P at the Ru(0001)/TiN(111) coincidence interface with N-terminated TiN, interfacial solute density of one atom per 1.01 nm², 16:13 surface cells in coincidence at 13.9°, TiN side strained by 0.3% and 0.3% by r²SCAN (remark: this method missed its lab check; an idealized interface, with no sites tried inside the TiN) -> Δ(2γ_int) per solute atom in the Rice-Wang model, solute on the Ru fracture surface (negative = embrittling) -1.82 eV, solute-induced change in work of separation, with the solute on the Ru side after fracture -0.29 J/m²
clean Pt(111) surface, reaction [C4H9S]* + MoO2Cl2 → Cl* + [C4H9S]MoO2Cl at a full inhibitor layer of butanethiol (bound by BuSH → C4H9S* + ½ H2; 5.4 per nm²), less one molecule per cell,, surface cell area 1.67 nm² by rev-vdW-DF2//r2SCAN+rVV10 (remark: not checked against measurements; from a constrained structure, not a true saddle; the products lie above the transition state; the top may be a constrained point on the way into the layer) -> ΔE‡ relative to the separated reactants -0.01 eV
dissociative electron attachment to gas-phase SiHBr₃ yielding SiBr₃⁻ + H by CCSD(T)//ωB97X-D3(BJ) (remark: not checked against measurements) -> thermochemical threshold at 0 K 0.64 eV
EtSH adsorbed on fluorinated β-Ga2O3(010), with 2.9 terminal F and 8.7 bridging F per nm², coverage 0.73 per nm², intact by RPBE-D3//r2SCAN+rVV10 (remark: not checked against measurements; the surface is metastable, as it has a lower form; a bond of the surface opens) -> E_ads (negative for stable adsorption) -1.40 eV
gaseous Pt(MeCp)Me3⁺, doublet, cation of: trimethyl(methylcyclopentadienyl)platinum by ωB97X-D3(BJ) -> Hirshfeld Nα − Nβ for each methyl ligand 0.06
reaction AlCl₂(NiPr₂)(g) + e⁻ → AlCl₂⁺(g) + NiPr₂(g) + 2e⁻ by r2SCAN-D4//ωB97X-D3(BJ) (remark: not checked against measurements) -> thermochemical threshold at 0 K 11.57 eV
diamond-cubic Ge (space group Fd-3m), interstitial C, at the measured lattice, charge 0 by r²SCAN (remark: the ground state's spin is unsure) -> q_Bader(Ge) for one atom 1.8 Å from the defect center 0.49 e, mean Bader charge on 2 Ge atoms at 1.9 Å from the defect centre 0.43 e, mean Bader charge on 2 Ge atoms at 3.2 Å from the defect centre 0.02 e, q_Bader(Ge) for one atom 3.4 Å from the defect center -0.02 e, mean Bader charge on 3 Ge atoms at 3.6 Å from the defect centre 0.00 e, Bader charge of one Ge atom 3.7 Å from the defect center (lower value of the 2 types at that distance) -0.04 e
gas-phase reaction AlH2Cl → AlH + HCl by transition-state theory on CCSD(T)//PBE0-D3(BJ) with Lindemann falloff (remark: the same calculation in ωB97M-V missed its lab check on main-group rates) -> log10 k(T, p) in s⁻¹ for T = 300 °C, p = 100 Pa, bath gas N₂ -15.8
5-fold site of α-AlF₃(01-12), reaction Al(NH2)3* → Al vacancy + Al(NH2)3(g) at a top Al atom (originally bonded to 5 F), 1.92 nm² supercell by RPBE//r2SCAN+rVV10 (remark: not checked against measurements; a state may be metastable) -> E_des of the etch product 2.85 eV
hydroxylated α-Al₂O₃(0001) termination with 15.3 μ-OH/nm², C atom (in CH4Al; bonded to 3 H and Al) of reacted AlMe (turned into CH4Al (with H from the slab, on O)), surface coverage 0.73 nm⁻² by HSE06 ΔSCF on r2SCAN+rVV10 geometries (remark: its lab check passed, but had no case like this; other products may be lower) -> C 1s core-electron binding energy (CEBE) from the adsorbate-free substrate's vacuum level on a scale anchored to one measured line 287.74 eV
reaction AlH(Cp)* → Al(Cp)* + H* on Al-terminated θ-CuAl2(001) by optB88-vdW//rev-vdW-DF2 (remark: this method puts whole depositions too far uphill) -> reaction energy E_rxn, non-interacting separate adsorbates 0.23 eV
free-standing (100) slab of polar orthorhombic (Pca21) ZrO₂ with 6 cation layers, top and bottom surfaces each with 2 adsorbed HF per 26 Å² cell, polar direction c by r2SCAN+rVV10 (remark: not checked against measurements; sensitive to the arrangement of H; the k-mesh can miss a band edge) -> energy from the valence band maximum to the vacuum level (average of both surfaces) 7.71 eV, EA (average of both surfaces) 3.23 eV, theoretical E_gap (counting any surface states) 4.48 eV
isolated neutral Mg–Tc atom pair, lowest electronic state found, relative to the separated-atom limit by scalar-relativistic r2SCAN (remark: not checked against measurements; r2SCAN's free Tc atom has a configuration that isn't the lowest in CCSD(T)) -> interaction potential at an internuclear distance of 0.9 Å 143.5 eV, interaction potential at an internuclear distance of 1 Å 94.55 eV, interaction potential at an internuclear distance of 1.1 Å 61.82 eV, interaction potential at an internuclear distance of 1.2 Å 40.13 eV, interaction potential at an internuclear distance of 1.3 Å 26.40 eV, interaction potential at an internuclear distance of 1.4 Å 17.65 eV
polar orthorhombic Hf₀.₅Zr₀.₅O₂ (space group 29) with a cation-site Ge fraction of 3.12%, zero external stress, one special quasi-random Zr₁₆Hf₁₅GeO₆₄ cell, domain-wall-free switching with interchange of the spacer and polar layers by LDA (remark: not checked against measurements) -> relative energy of the reversed state (initial state = 0, dopants not redistributed) 0.2 meV per formula unit, half the switched polarization along c 53.1 μC/cm²
clean Cu(111) surface, reaction MoCl5 → MoCl4* + Cl* at a full inhibitor layer of pyridine (bound by pyridine → C5H4N* + ½ H2; 4.7 per nm²), surface cell area 1.48 nm² by r2SCAN+rVV10 (remark: not checked against measurements; a product has no bond to the surface, and might desorb; the inhibitors move aside, over an unknown barrier) -> reaction energy from the separated reactants to the adsorbed products -1.93 eV
amorphous In-Ga-Zn oxide (In:Ga:Zn = 1:1:2), O atom (bonded to 2 In and 1 Zn; 2.66 Å from the defect) at interstitial H (charge -1; as H on metal; nearest metals Zn at 1.7 Å, In at 1.9 Å, Zn at 2.3 Å, Zn at 2.9 Å and Ga at 3.1 Å) by r²SCAN (remark: such values missed their lab check; a learned potential made the glass; usually not the lowest form at this charge; includes a lasting rearrangement of the glass) -> ¹⁷O C_Q 4.46 MHz, EFG asymmetry parameter η 0.36
Si4O5N2 on Si(001), N atom (bonded to 3 Si at 1.70 to 1.71 Å; 3.7 Å into the amorphous Si4O5N2 from the interface) in a stack by r2SCAN ΔSCF on HSE06 geometries (remark: atoms' shifts narrowly missed their lab check; one small model of the interface) -> N 1s core-level shift with respect to the mean binding energy in the a-Si₄O₅N₂ interior 0.03 eV
SiO2 on the polar faces of GaN, O atom (bonded to 1 Si at 1.58 Å and 1 Ga at 1.81 Å with an angle of 133°; 2.9 Å from the defect's centre; 3.2 Å into the amorphous SiO2 from the interface at the N face (000-1) of GaN) at interstitial H (charge -1; 4.0 Å into the amorphous SiO2 from the interface at the N face (000-1) of GaN) in a stack by HSE06 ΔSCF (remark: atoms' shifts narrowly missed their lab check; one small model of the interface; atoms move off their sites; not converged with the cell's size) -> O 1s chemical shift relative to the same atom in the absence of the defect -0.60 eV
InGaZnO₄ in a low-density amorphous state at 4.75 g/cm³, O atom (neighbours Zn at 2.05 Å (which has 5 O), In at 2.18 Å (5 O), In at 2.21 Å (6 O), In at 2.31 Å (6 O)), quenched structure 1 without defects, reorganized into a lower-energy form, spectrum broadened by 1 eV, energy scale aligned using the measured ZnO peak by r2SCAN with a full core hole (remark: such values missed their lab check; a learned potential made the glass) -> O K-edge onset energy (σ = 0.25 Mb) 531.39 eV, spectral centroid Ec of the oxygen K-edge absorption in the range 528 to 548 eV 538.13 eV, O K-edge XAS peak position (1st of 2 peaks) 533.3 eV, energy of the 2nd of 2 maxima in the oxygen K-edge X-ray absorption spectrum 539.0 eV
quartz (silicon dioxide) (space group P3₂21), (Hf_Si + P_Si) complex, charge state +1 by r²SCAN -> q_Bader(O) for one atom 3.0 Å from the defect center -1.62 e, q_Bader(O) for one atom 3.1 Å from the defect center -1.42 e, q_Bader(Si) for one atom 3.4 Å from the defect center 3.23 e, q_Bader(Si) for one atom 3.6 Å from the defect center 3.22 e, q_Bader(Si) for one atom 3.8 Å from the defect center 3.23 e, q_Bader(Si) for one atom 4.1 Å from the defect center 3.22 e
reaction Rh(CH₂CHCH₂)₃* + O* → Rh(CH₂CHCH₂)₂* + CH₂CH(CH₂)O* on the Rh(211) surface by RPBE//rev-vdW-DF2 (remark: a much lower path may exist; only an estimate, as no saddle converged) -> activation barrier with respect to the separately adsorbed reactants 1.31 eV
gaseous GeH2(OH)2⁺, doublet, cation of: dihydroxygermane by ωB97X-D3(BJ) -> center–ligand internuclear distance R(Ge–H) 1.511 Å, center–ligand internuclear distance R(Ge–O) 1.832 Å, angle between two Ge–H bonds 127 deg, minimum bond angle θ(H–Ge–O) 107 deg, largest H–Ge–O bond angle 114 deg, angle between two Ge–O bonds 74 deg
amorphous In₂O₃ (a-In₂O₃), In atom (neighbours O at 2.12, 2.15, 2.18, 2.21 and 2.26 Å; H at 1.91 Å; nearest metal In at 3.23 Å; 1.91 Å from the defect) at an O vacancy holding one H (charge +1; as H on metal; the missing O was bonded to 4 In; nearest metals In at 1.9 Å, In at 2.2 Å, In at 2.3 Å, In at 2.5 Å and In at 3.7 Å) by r²SCAN (remark: such values missed their lab check, which had only other elements; a learned potential made the glass) -> indium-115 quadrupolar coupling C_Q 103 MHz, EFG asymmetry parameter η 0.14
alpha-molybdenum(IV) telluride, P_Mo defect, μi = μi(pure element) for every species by HSE06 (remark: a hybrid suits this metal reservoir poorly; not checked against measurements) -> defect formation energy E^f for a mid-gap Fermi level 3.17 eV, energetically most favorable charge state, Fermi level halfway between VBM and CBM 0.00 e, formation energy at the VBM for charge state +1 2.99 eV, formation energy at the VBM for charge state 0 3.17 eV, formation energy at the VBM for charge state -1 3.81 eV, formation energy at the VBM for charge state -2 5.00 eV
C substituting for Si at the coincidence interface of C54 TiSi2(001) with Si-terminated 3C-SiC(111), one solute atom per 0.59 nm², matched at 3:7 surface cells, rotated by 10.7°, SiC strained by 1.6% and 1%, with a the shortest axis and c the longest by PBEsol (remark: not checked against measurements; an idealized interface, with no sites tried inside the SiC; the solute relaxes over 1 Å off that site) -> minimum segregation energy over all sites, relative to a substitutional site in bulk TiSi₂ (negative if bound) -2.34 eV
Mo-site-doped 2H-MoTe₂ (P63/mmc) with an atomic ratio Ta/(Mo + Ta) of 3.12% (4.1×10²⁰ cm⁻³), bulk layered structure, periodically repeated neutral impurities, r2SCAN+rVV10 lattice of the pure host, spin-orbit coupling not included by r2SCAN on r2SCAN+rVV10 geometries (remark: not checked against measurements) -> hole–dopant coupling strength (RMS matrix element × cell volume, Δk = 0.89 Å⁻¹, 0.13 eV from the VBM) 47 eV Å³
amorphous oxide with a metal composition of In:Ga:Zn = 10:1:1, O atom (bonded to 4 In; to 3 In without the defect; 3.56 Å from the defect) at an O vacancy (charge 0; the missing O was bonded to 2 In and 1 Zn; nearest metals In at 1.7 Å, In at 1.9 Å, Zn at 2.1 Å, In at 3.4 Å and In at 3.5 Å) by HSE06 on r2SCAN geometries (remark: such values missed their lab check; a learned potential made the glass; it may ionize in a larger cell) -> ¹⁷O C_Q 5.15 MHz
scission of the Si–N bond in a corner SiF-NH moiety of the Si₄(NH)₆ cage, a molecular model of silicon nitride with H substituents at the remaining corners, by H₃PO₄ in an aqueous medium, associative pathway, 3 additional explicit waters, etchant concentration 1 mol/L by ωB97M-V/SMD//B3LYP-D4 (remark: this method missed its lab check; ωB97M-V's Si-N barriers are far below those from measured etch rates) -> gas-phase electronic energy component of the Gibbs free energy of activation at 25 °C -12.6 kJ mol⁻¹, continuum solvation contribution to ΔG‡ at 25 °C -28.1 kJ mol⁻¹, ZPE part of the Gibbs barrier (25 °C) 10.3 kJ mol⁻¹, ΔH‡_thermal (25 °C, excl. ZPE) 1.4 kJ mol⁻¹, entropic contribution (−TΔS‡) to the Gibbs free energy of activation at 25 °C 53.9 kJ mol⁻¹
rutile stannic oxide, Zn_Sn defect, most stable geometry for each charge state by DD-r2SCAN (remark: not checked against measurements) -> ΔV_rel (q = -2, EF = EV) 2.6 Å³, relaxation volume ΔV_rel of the -2 charge state, Fermi energy at the conduction band edge -14.7 Å³, strain derivative of the defect formation energy, dE_f/dε, for biaxial tension in the (001) plane, q = -2, EF at the VBM -64 meV/%, strain derivative of the defect formation energy under uniaxial tension along [100], charge state -2, Fermi level at the VBM -13 meV/%
wz-Al₀.₇₅Sc₀.₂₅N containing compensating V_cation (2.08% of cation sites) and V_N (2.08% of N sites), zero pressure, one Al₃₅Sc₁₂N₄₇ SQS by HSE06 (remark: this method missed its lab check) -> theoretical E_gap (counting any defect levels) 2.40 eV
wurtzite aluminium nitride, vanadium substitutional on Al, charge +2, atom: N with 1 V at 1.83 Å and 3 Al at 1.98 Å, 1.8 Å from the defect by r2SCAN ΔSCF (remark: such values missed their lab check) -> N 1s XPS chemical shift relative to the defect-free host 1.87 eV, N 1s initial-state CLS vs. defect-free bulk 2.44 eV, screening contribution to the N 1s binding-energy shift with respect to the pristine crystal -0.57 eV
initial complex of PtCl₂(CO)₂ with SiH₂I₂ on the gas-phase ligand-exchange pathway to PtClI(CO)₂ + SiH₂ClI, 2S+1 = 1 by PBE0-D3(BJ)//ωB97X-D3(BJ) (remark: not checked against measurements) -> enthalpy relative to the separated reactants at 298 K -22.0 kJ mol⁻¹